Simulation summary

According to r2SCAN meta-GGA, the substitutionally Pb-doped Σ9 (221)[11̄0] symmetric tilt boundary in fcc Cu (coverage of 1 Pb per 0.39 nm² of grain boundary, loaded in tension perpendicular to the boundary at 0 K without Poisson contraction, 80-site bicrystal supercell with a smallest lateral dimension of 5.1 Å and boundaries separated by 12 Å, strain referenced to the pristine bicrystal's length) (remark: a rearranged structure's, as it gave way in part first, so it may depend much on the loading steps) has a Cu–Cu distance across the most strained bond at the point of maximum stress of 4.20 angstrom, a radius of the largest void at peak stress, measured to the nearest nucleus of 2.4 angstrom and a maximum lateral displacement between neighbouring atoms at peak stress of 1.6 angstrom.